Computed values

baddeleyite-type hafnium oxide, Au substituting for Hf, net magnetization 0 μB (q = -3), 1 μB (q = -4) | HISS (remark: it has rearranged away from the named sites; one charge is never the lowest (negative U); such barriers missed their lab check, and real ones can be far lower) | classical capture barrier from the configuration-coordinate curves (electron capture at charge -3) 0.35 eV